[r2SCAN with HSE06 band edges] Sr₂Bi₂O₂S₃ in C2/m, no. 12, V_S defect, site multiplicity 4, Wyckoff letter i, coordinates 0.37, 0, 0.29 (remark: further charges may be stable): emission FWHM at 300 K for hole capture in charge state 0 = 0.41 eV